r²SCAN gives Mn solute at the Σ13 (31-40)/[0001] symmetrical tilt grain boundary of hcp Ru (1 solute atom per 0.83 nm²) (remark: not checked against measurements; the host has moments that may be an artifact) an E_seg^FS (substitutional site in bulk Ru → most stable site on either fracture surface, negative = bound) of -1.12 eV.